r²SCAN+rVV10 predicts that orthorhombic OsBr2F2 (space group No. 65) has an electrons per atom (filled shells, Os 5d) of 6.0, a band centre from the valence band top (filled shells, Os 5d) of -3.05 eV, an electrons per atom (filled shells, Br 4p) of 5.1, a band centre from the valence band top (filled shells, Br 4p) of -3.21 eV, an electrons per atom (filled shells, F 2p) of 5.5 and a band centre from the valence band top (filled shells, F 2p) of -4.55 eV.

r2SCAN meta-GGA gives monoclinic Nb2La5O12 (space group No. 12) an electrons per atom (filled shells, O 2p) of 4.8 and a band centre from the valence band top (filled shells, O 2p) of -3.99 eV.

r2SCAN meta-GGA gives tetragonal PtRhMnHf (space group No. 119) an electrons per atom (filled shells, Hf 5d) of 3.0, a band centre from the Fermi level (filled shells, Hf 5d) of -3.53 eV, an electrons per atom (filled shells, Mn 3d) of 5.4, a band centre from the Fermi level (filled shells, Mn 3d) of -3.48 eV, an electrons per atom (filled shells, Rh 4d) of 8.4 and a band centre from the Fermi level (filled shells, Rh 4d) of -2.89 eV.

r²SCAN+U predicts that orthorhombic MgCuGeO4 (space group No. 74) has an electrons per atom (filled shells, O 2p) of 5.2 and a band centre from the valence band top (filled shells, O 2p) of -3.48 eV.

r2SCAN meta-GGA gives orthorhombic In3Sr2Ge (space group No. 25) an electrons per atom (filled shells, In 5s) of 1.1, a band centre from the Fermi level (filled shells, In 5s) of -6.15 eV, an electrons per atom (filled shells, In 5p) of 2.6, a band centre from the Fermi level (filled shells, In 5p) of -2.36 eV, an electrons per atom (filled shells, Ge 4s) of 1.4 and a band centre from the Fermi level (filled shells, Ge 4s) of -8.75 eV.

r2SCAN meta-GGA gives trigonal LaCuS2O8 (space group No. 164) an electrons per atom (filled shells, S 3p) of 1.2, a band centre from the valence band top (filled shells, S 3p) of -9.69 eV, an electrons per atom (filled shells, O 2p) of 4.6 and a band centre from the valence band top (filled shells, O 2p) of -6.25 eV.

r²SCAN+U predicts that monoclinic InCeCl4 (space group No. 15) has an electrons per atom (filled shells, Ce 5d) of 1.5, an electrons per atom (filled shells, Ce 4f) of 1.2, a band centre from the valence band top (filled shells, Ce 4f) of -0.16 eV, an electrons per atom (filled shells, In 5s) of 1.9, a band centre from the valence band top (filled shells, In 5s) of -2.10 eV and an electrons per atom (filled shells, In 5p) of 0.7.

r²SCAN+U+rVV10 predicts that tetragonal MnRb2Cl4F2 (space group No. 139) has an electrons per atom (filled shells, Rb 4p) of 6.0, a band centre from the valence band top (filled shells, Rb 4p) of -8.50 eV, an electrons per atom (filled shells, Mn 3d) of 4.9, a band centre from the valence band top (filled shells, Mn 3d) of -4.07 eV, an electrons per atom (filled shells, Cl 3p) of 5.5 and a band centre from the valence band top (filled shells, Cl 3p) of -1.64 eV.